According to r²SCAN, RuNb3 in No. 123 has a resistivity at 300 K of a square wire 8 nm wide in r2SCAN of 18.9 μΩ cm.